r2SCAN gives the thallium copper tin selenide Tl₂Cu₂Sn₃Se₈ (space group C2/m) (temperature: 300) a lattice thermal conductivity in its best direction at 300 K by the Boltzmann equation in r2SCAN of 0.99 W/(m K), a mean lattice thermal conductivity with one isotope of each element at 300 K by the Boltzmann equation in r2SCAN of 0.72 W/(m K), a mean width of the phonons, as a share of their frequency, in r2SCAN at 300 K of 4.8 %, a share of the lattice thermal conductivity that is tunnelling between modes in r2SCAN at 300 K of 22 %, a share of the heat-carrying phonons' scattering that is by four-phonon collisions at 300 K by the Boltzmann equation in r2SCAN of 17 % and a free path beyond which half of the heat is carried at 300 K by the Boltzmann equation in r2SCAN of 4.7 nm.
r2SCAN+rVV10 gives K2S2O5 (space group P21/m) a calculated band gap of 3.77 eV.
PBEsol predicts that the nickel zinc germanide Ni₄Zn₃Ge₅ (space group P-43m) (wavelength: 633, thickness: 10) has a redness a* less yellowness b* of -9.
r2SCAN predicts that CaGa2S4 (space group Cccm) has a density of 3.29 g/cm³, an energy above competing phases of 18 meV/atom and a cohesive energy of 4.10 eV/atom.
r2SCAN+rVV10 gives Na₄O₁₂P₃Sb (space group R32) a magnetic moment of 0.00 μB per atom.
r2SCAN predicts that the potassium scandium vanadium oxide K₃Sc₂V₃O₁₂ (space group C2/c) has an electronic permittivity of 3.45, a lowest optical vibration of 60 cm⁻¹, a highest vibration at Γ, with the longitudinal shift of 984 cm⁻¹ and a width of negative permittivity between 770 and 1250 cm⁻¹ of 66 cm⁻¹.
r2SCAN predicts that the lithium lutetium sulfide LiLuS₂ (space group R-3m) has a shear modulus of 35 GPa and a Young's modulus of 87 GPa.
r2SCAN gives the zirconium beryllium boride ZrBeB (space group P-6m2) a calculated band gap of 0.00 eV.
r2SCAN gives the gallium sulfide Ga₆S₇ (space group P-3m1) (gap: own, wavelength: 1550, thickness: 500) a calculated height of the onset of absorption above the band gap of 1.35 eV, a calculated Kane energy of the transition across the least direct gap of 0.13 eV, a refractive index at 1550 nm of 2.56 and a birefringence at 1550 nm of 0.005.
r2SCAN+rVV10 predicts that Cl₄I₂K₂Te (space group C2/m) (remark: without LO-TO splitting) has a highest zone-center phonon of 269 cm⁻¹.
r2SCAN+rVV10 predicts that Cs₂GeO₇Ti₂ (space group P-42₁m) has a density of 3.99 g/cm³ and a cohesive energy of 5.61 eV/atom.
HSE06 predicts that In₂O₇Si₂ (space group C2/m) has a magnetic moment of 0.00 μB per atom.